Calculated properties

When CH3N_ad → CH2N_ad + H_ad on Al-terminated γ-TiAl (110) is calculated with RPBE//rev-vdW-DF2, the energy barrier for the surface reaction from the adsorbed initial state is 1.03 eV. When a Cl interstitial defect in cubic In2O3 is calculated with DD-RSH-CAM (remark: a lower state may be missing; a further charge may be stable; this method missed its lab check), the most positive stable charge state is 3 e and the lowest stable charge state q is -1 e. We ran scalar-relativistic ωB97M-V on an isolated pair of neutral O and Ru atoms (lowest electronic state found, relative to the separate atoms) (remark: not checked against measurements) and found that its energy relative to the separated atoms at R = 1 Å is 32.42 eV, its energy relative to the separated atoms at R = 1.1 Å is 16.04 eV, its energy relative to the separated atoms at R = 1.2 Å is 6.504 eV, its energy relative to the separated atoms at R = 1.3 Å is 1.095 eV, its energy relative to the separated atoms at R = 1.4 Å is -2.088 eV and its energy relative to the separated atoms at R = 1.5 Å is -3.661 eV. When the H3PO4-promoted cleavage of the Si–F bond by H2O in aqueous Si(OSiH3)3–F (a model cluster for fluorinated SiO2) (3 added explicit waters, c(etchant) = 1 mol/L, along the associative path) is calculated with LC-ωPBE-D3(BJ)/SMD//B3LYP-D4 (remark: this method missed its lab check), the Gibbs free energy barrier at 25 °C (largest rise from the reactants or any preceding minimum) is 67.7 kJ/mol and the log10 of the reaction rate per bond in 1/s from the Eyring equation at 25 °C with 1 M etchant is 0.9. When O_i defect in amorphous Ga-Zn oxide, cation ratio Ga:Zn = 2:1 (at a site where it rests at charge 0 as a peroxide ion, with O bonded to Ga at 1.89 Å, Zn at 2.10 Å, and O bonded to Ga at 1.95 Å, Zn at 2.16 Å, Zn at 2.22 Å) is calculated with HSE06 (relaxed in HSE06) (remark: a learned potential made the glass; not checked against measurements, and a related check on crystals missed; the RPA puts such levels lower in energy; one site in one model; includes a lasting rearrangement of the glass), the (0/2-) CTL below the CBM is 1.72 eV. We ran rev-vdW-DF2//r2SCAN+rVV10 on HfCl4 adsorbed on a full inhibitor layer of methanesulfonic acid (bound by MeSO3H → CH3SO3* + ½ H2; 6.1 per nm²) on clean W(110) surface (1.48 nm² surface unit cell) (remark: not checked against measurements) and found that its molecular E_ads, negative for exothermic adsorption is -0.92 eV. We ran HSE06 on B on C's site in 3C-SiC in F-43m (in its lowest form at each charge) (remark: it may have changed its form; not checked against measurements) and found that its (0/-1) charge transition level above the VBM at -1% strain under uniaxial stress along [110], most favorable defect orientation is 0.692 eV. We ran r2SCAN on silicon substituted for nickel at the (111) twin boundary in MnP-structured NiSi (most stable site, one antisite atom per 1.14 nm²) and found that its smallest Si-Ni interatomic spacing involving the antisite atom is 2.26 Å, its minimum Si-Si interatomic distance measured from the antisite atom is 2.49 Å, its q_Bader(Si antisite) is 0.28 e and its volume of the Voronoi polyhedron around the Si antisite atom is 13.6 Å³. We ran HSE06 + Boltzmann transport with a constant mean free path on C15 Ni2Y (r²SCAN geometry) (remark: the same calculation in r2SCAN missed its lab check; the mean Hall coefficient's sign depends on the scattering that is assumed) and found that its weak-field ordinary Hall coefficient at 295 K is -4.26 ×10⁻¹⁰ m³/C. We ran r2SCAN+rVV10 on the reaction GeH4(g) → GeH3* + H* (dissociative adsorption) at two neighbouring rebonded atoms at a step's foot (bare Si and bare Si) on clean Si(001)-2×1 with rebonded SB steps (4.73 nm² cell) (remark: this method missed its lab check on barriers; a structure isn't fully relaxed; the steps were kept buckled, though a level form with spins is lower in some methods) and found that its E_a,rev is 2.25 eV. When the gas-phase reaction ScF → Sc + F is calculated with ωB97M(2)//PBE0-D3(BJ) (remark: not checked against measurements; a ground state's spin is unsure), the bond dissociation enthalpy at 298 K is 588.7 kJ/mol. When the reaction O-H* + RuCp2 → O-Ru(C5H5)* + CpH (RuCp2 = bis(cyclopentadienyl)ruthenium) at a full inhibitor layer of (dimethylamino)trimethylsilane (bound by SiMe3(NMe2) + H* → SiC3H9* + C2H7N; 2.8 per nm²), less one molecule per cell, on amorphous SiO2 with 4.1 OH per nm² (1.45 nm² cell, gas at 10 Pa) is calculated with transition-state theory on rev-vdW-DF2//r2SCAN+rVV10 (remark: not checked against measurements; one patch of a glass that a learned potential made; the slab has a lower form; with estimated vibrations), the log₁₀ of the net reaction rate per surface site (s⁻¹) at 150 °C, side reactions ignored is -20.7, the log₁₀ of the net reaction rate per surface site (s⁻¹) at 250 °C, side reactions ignored is -16.9 and the log₁₀ of the net reaction rate per surface site (s⁻¹) at 350 °C, side reactions ignored is -14.3. When the gas-phase reaction Ta(NEt2)5 → TaH(NEt2)4 + EtN=CHMe is calculated with ωB97M-V//PBE0-D3(BJ) (remark: not checked against measurements), the reaction enthalpy at 298 K is 119.3 kJ/mol, the ΔG_rxn at 298 K and 1 bar is 52 kJ/mol, the ΔG_rxn at 500 K and 1 bar is 6 kJ/mol and the ΔG_rxn at 700 K and 1 bar is -39 kJ/mol. When the reaction PH3(g) → PH2* + H* (dissociative adsorption) at two atoms of one trimer (bare As and bare As) on clean GaAs(111)B-2×2 (1.66 nm² cell) is calculated with transition-state theory on r2SCAN+rVV10 (remark: this method missed its lab check on barriers), the decadic logarithm of the rate per available site in 1/s, from the gas phase over the barrier, at 1 Torr and 400 °C is -7.3, the decadic logarithm of the rate per available site in 1/s, from the gas phase over the barrier, at 1 Torr and 550 °C is -5.3, the decadic logarithm of the rate per available site in 1/s, from the gas phase over the barrier, at 1 Torr and 700 °C is -4.0 and the log10 of the rate constant in s⁻¹ from the adsorbed state at 400 °C is 0.6. We ran RPBE on rescaled r2SCAN geometries on F trapped at a vacancy of Si in Pd2Si in P-62m (the lowest of the inequivalent Si sites, F next to 1 Si, host Si displaced off the lattice sites, including the vacancy's formation, F taken from HF with release of H2, removed Si referred to the pure element) (remark: not checked against measurements) and found that its solution energy E_sol excluding zero-point energy is 3.31 eV and its dissolution energy with r2SCAN zero-point correction is 3.25 eV. When the band of the bend of CH bonded to two C and Hf (mixed with the C-C stretch of CH bonded to two C and Hf; the 4th highest in wavenumber of 8 such; 3 modes per cell) at the reacting site after the step O-H* + Hf(MeCp)2Me(OMe) → O-Hf(MeCp)2(OMe)* + CH4 on hydroxylated α-Al2O3(0001), with 15.3 bridging OH per nm² (1.4 nm² cell) is calculated with rev-vdW-DF2 (remark: not checked against measurements; the product may have lower forms), the infrared intensity per cell for polarization perpendicular to the surface is 2.1 km/mol. When P at the N position in wurtzite AlN (charge state +1, 1 unpaired electron, free-carrier scattering neglected, directionally averaged) is calculated with PBEsol (partly with r2SCAN force constants) + T-matrix and Boltzmann transport (remark: the same calculation in r2SCAN missed its lab check on dopants that give free carriers; the defect's scattering is probably a little low; leaves out scattering by the defect's spin or reorientation; sensitive to a small gap between the defect's levels), the defect concentration at which κ_latt(300 K) is 10% below its defect-free value is 2.1e+18 cm^-3 and the defect concentration at which κ_latt(300 K) is 50% below its defect-free value is 3.1e+19 cm^-3. We ran PBEsol on mixed 1/2⟨111⟩ dislocation (character angle 71°) with an O interstitial in cubic Mo in Im-3m (1/2⟨111⟩(110) slip system, dislocation line along ⟨111⟩, one defect every 8.1 Å along the dislocation) and found that its nearest-neighbor distance of O in the bulk is 1.93 Å and its q_Löwdin(O), bulk is -0.56 e. We ran rev-vdW-DF2 on Ru(acetylacetonato)3 on (0001)-oriented Ru with predeposited O at an areal density of 5.0 atoms/nm² (1.59 nm² cell, acac: acetylacetonate) (remark: this method missed its lab check on clean surfaces) and found that its adsorbate binding energy (negative = attractive) is -2.61 eV and its change in E_ads with respect to the pristine surface (positive = less strongly bound) is 0.54 eV. When an antipolar Pbca HfO2 (010) slab in vacuum (6 cation layers) (-3% biaxially strained bare slab, indexed to a 10.0 × 5.2 × 5.0 Å cell) is calculated with r2SCAN+rVV10 (remark: not checked against measurements), the mean cation–O bond length for 2-coordinate O at the surface is 1.99 Å, the mean net Bader charge of surface O coordinated to 2 metal atoms is -1.26 e, the mean cation–O bond length for 3-coordinate O at the surface is 2.03 Å, the mean net Bader charge of surface O coordinated to 3 metal atoms is -1.29 e, the mean cation–O bond length for 4-coordinate O at the surface is 2.17 Å and the mean net Bader charge of surface O coordinated to 4 metal atoms is -1.32 e. When the reaction Ir(EtCp)(chd)* → Ir(cyclo[C(CHCH3)CHCHCHCH])(chd)* + H* on Ir(111) precovered with 5.0 O per nm² (1.61 nm² cell, chd: 1,3-cyclohexadiene) is calculated with RPBE//rev-vdW-DF2, the change in apparent activation energy relative to the clean surface, both measured from the gas phase is 0.04 eV. We ran r2SCAN+rVV10//rev-vdW-DF2 on the fragmentation of surface-bound Al(Me-amd)Cl into AlCl and Me-amd adsorbates on the aluminum/iridium-terminated (110) face of IrAl (Me-amd: N,N'-dimethylacetamidinate) (remark: this method puts whole depositions too far uphill) and found that its surface reaction energy ΔE, each adsorbate in its own cell is 0.14 eV. When the reaction Si2H6(g) → Si2H5* + H* (dissociative adsorption) at the two atoms of one dimer (bare Ge and bare Ge) on 2×1-reconstructed clean Ge(001) (surface cell area 2.56 nm²) is calculated with transition-state theory on rev-vdW-DF2//r2SCAN+rVV10 (remark: r2SCAN+rVV10 missed its lab check on barriers), the decadic logarithm of the rate per available site in 1/s, from the gas phase over the barrier, at 1 Torr and 300 °C is 0.1, the decadic logarithm of the rate per available site in 1/s, from the gas phase over the barrier, at 1 Torr and 400 °C is 0.3, the decadic logarithm of the rate per available site in 1/s, from the gas phase over the barrier, at 1 Torr and 500 °C is 0.5, the log10 of the rate constant in s⁻¹ from the adsorbed state at 300 °C is 7.6, the log10 of the rate constant in s⁻¹ from the adsorbed state at 400 °C is 8.3 and the log10 of the rate constant in s⁻¹ from the adsorbed state at 500 °C is 8.8. We ran RPBE//rev-vdW-DF2 on CHCHCH on the mixed aluminum/cobalt-terminated CoAl (110) surface (remark: the same calculation in rev-vdW-DF2 missed its lab check) and found that its ΔE_form (ref. CH4(g) and H2(g)) is 4.37 eV. When the jump of one solute Ni atom into a neighboring Ta vacancy in Ta in Im-3m (2.86 Å jump with fractional vector 0.5, 0.5, 0.5) is calculated with PBEsol + a wind-force scattering model (remark: the same calculation in r2SCAN missed its lab check; its sign is often wrong in transition metals), the wind effective valence times resistivity, K, with the current parallel to the atomic jump (negative sign for a wind force along the electron flow) is 67 micro-ohm cm. When Mo-doped polar orthorhombic (Pca2_1) HfO2 with Mo on 12.5% of the cation sites and compensating vacancies on 6.25% of the cation sites (zero pressure, one Hf26Mo4O64 SQS) is calculated with HSE06 (remark: not checked against measurements), the lattice parameter a is 5.309 Å, the b-axis lattice parameter is 5.014 Å and the c-axis length is 5.077 Å. We ran r2SCAN on a Li interstitial defect in wurtzite BeO (remark: this charge state isn't settled) and found that its nearest-neighbour distance d_NN of Li (neighbour: O), charge 0 is 1.79 Å. We ran r2SCAN + SOC on monoclinic In9Pt13 in C2/m (r²SCAN geometry, b < c < a setting) and found that its ρλ (constant λ, from direction-averaged σ) is 24.3 ×10⁻¹⁶ Ω m². When Ti single atom on defective free-standing 1H-MoS2 monolayer with a seven-atom vacancy (1 Mo + its 6 S neighbours) is calculated with RPBE on r2SCAN+rVV10 geometries (remark: not checked against measurements; the top is a crossing of two electronic states; the empty opening is metastable; assumes that the spin changes freely; leaving the opening costs more), the activation energy for penetration of the sheet from the site where it lands is 0.38 eV. We ran RPBE//rev-vdW-DF2 on SiClI adsorbed on Si-terminated ZrSi2(021) (axes c < a < b) (remark: the same calculation in rev-vdW-DF2 missed its lab check) and found that its formation energy w.r.t. HCl(g) + SiH4(g) + HI(g) + H2(g) is -1.73 eV. We ran harmonic transition-state theory on optB88-vdW//rev-vdW-DF2 on the loss of one N atom from adsorbed NH2N to the Rh(111) surface, leaving NH2* and N* (remark: the same calculation in rev-vdW-DF2 missed its lab check on barriers) and found that its 200 °C forward rate constant, log10(k/s⁻¹) is 5.1, its 300 °C forward rate constant, log10(k/s⁻¹) is 6.4, its 400 °C forward rate constant, log10(k/s⁻¹) is 7.4 and its log10(k_rev/s⁻¹) at 300 °C, per site at unit coverages is -2.3. When the interstitially C-doped Σ17 (1 -5 5)/(-7 -1 1) asymmetric GB (61.9°) in CoSi2 (C1, fluorite) (site at rank 56 of 107 in descending stability according to a machine-learned interatomic potential, solute atoms per area 0.99 nm⁻²) is calculated with PBEsol (remark: not checked against measurements; may depend on the cell's size), the energy change on segregation from the most stable site in bulk CoSi2 (negative for binding) is 0.42 eV.